First-principles data

Formula; Symmetry; Case; Functional; Mean lattice thermal conductivity at 300 K by the Boltzmann equation in a learned potential [W/(m K)]; Lattice thermal conductivity in its best direction at 300 K by the Boltzmann equation in a learned potential [W/(m K)]; Lattice thermal conductivity in its worst direction at 300 K by the Boltzmann equation in a learned potential [W/(m K)]; Ratio of the best direction's lattice thermal conductivity to the worst's at 300 K by the Boltzmann equation in a learned potential; Mean lattice thermal conductivity with one isotope of each element at 300 K by the Boltzmann equation in a learned potential [W/(m K)]; Mean width of the phonons, as a share of their frequency, at 300 K by the Boltzmann equation in a learned potential [%]
rhombohedral LuAlSe3; R3m; temperature: 300; Boltzmann equation in PET-MAD, on a structure that the potential relaxed and DFT didn't; 10.71; 14.99; 2.15; 6.98; 11.16; 0.70
CuPd3O4; Pmna; temperature: 300; Boltzmann equation in PET-MAD, on a structure that the potential relaxed and DFT didn't; 36.41; 40.01; 31.09; 1.29; 38.57; 0.71
Cs2Ga2TaVO9; P21/m; temperature: 300; Boltzmann equation in PET-MAD, on a structure that the potential relaxed and DFT didn't; 1.18; 1.34; 1.05; 1.27; 1.18; 3.88
Cu2MoO4; P2/c; temperature: 300; Boltzmann equation in PET-MAD, on a structure that the potential relaxed and DFT didn't; 2.92; 6.21; 0.72; 8.65; 2.94; 4.85